Calculated properties

Task: estimate the GGA-PBEsol result for monoclinic CGeSi₃ (C2/m) (at a pressure of 4 GPa).
Answer: lattice constant a 11.60 Å, lattice constant b 3.466 Å, lattice constant c 8.870 Å, density 3.581 g/cm³, mean distance to the nearest neighbour 2.028 Å and shortest distance from Ge to its first shell of neighbours 2.055 Å

Q: What does HSE06 hybrid DFT give for orthorhombic PtFeCo₆ (Cmmm)?
A: The density of states within about 0.2 eV of the Fermi level is 0.272 states/eV per atom, the spin polarisation near the Fermi level is -28.81 % and the largest spin moment on one atom is 3.378 μB.

Q: What does optPBE-vdW give for orthorhombic MnFePd₂Ni₄ (Pmm2)?
A: The net magnetic moment is 1.21 μB/atom.

Task: estimate the BEEF-vdW result for Rb2NiPbO4 (P2/m).
Answer: net magnetic moment 0.25 μB/atom

Task: estimate the r2SCAN meta-GGA result for monoclinic NbVO₅ (Cc) (+2% [010] uniaxial strain) (remark: doubtful).
Answer: mean electron effective mass 1.92 m_e

Task: estimate the HSE06 hybrid DFT result for orthorhombic ZrAl₂N (Cmmm) (remark: doubtful).
Answer: mean Fermi velocity 7.042 10⁵ m/s

Q: What does HSE06+D3 give for cubic Kr (Fm3̄m) (+3% biaxial (111) strain at constant perpendicular cell length)?
A: The calculated band gap is 8.61 eV.
In experiments on unstrained Kr (solid), the band gap is 11.6 eV (direct).

Task: estimate the r2SCAN meta-GGA result for MoV2N (P4/nmm).
Answer: calculated band gap 0.00 eV

Q: What does r2SCAN meta-GGA give for tetragonal YFeCd₅ (P4/mmm) (remark: not the ground state)?
A: The net magnetic moment is 0.00 μB/atom.

Q: What does r2SCAN meta-GGA give for cubic Au₂CuSn (Fm3̄m) (at a pressure of 6 GPa)?
A: The lattice constant a is 6.465 Å, the density is 14.16 g/cm³, the mean distance to the nearest neighbour is 2.800 Å, the shortest distance from Cu to its first shell of neighbours is 2.800 Å, the longest distance from Cu to its first shell of neighbours is 2.800 Å and the change in volume is -4.780 %.

Q: What does GGA-PBEsol give for Cs2TeI6 (Fm-3m)?
A: The volume is 43.4 Å³/atom.

Task: estimate the vdW-DF2 result for monoclinic CdBiO₂F (P2₁/m).
Answer: formation energy -1.69 eV/atom

Q: What does HSE06+D3(BJ) give for triclinic C₈H₆N₂O₂S₄ (P1̄)?
A: The mean electron effective mass is 0.99 m_e.

Q: What does r2SCAN meta-GGA give for orthorhombic In₃As₂Sb (Immm) (biaxial ε_∥ = +2%, (001) plane)?
A: The volume is 25.3 Å³/atom.

Q: What does v2-sregTM give for trigonal NbPt₂Se₃Te₃ (P3m1)?
A: The density of states within about 0.2 eV of the Fermi level is 0.469 states/eV per atom.

Q: What does PET-OMat-S (machine-learned potential) give for V5Se2S2 (C2/m) (+1.2% biaxial strain in the (001) plane)?
A: The volume is 15.3 Å³/atom.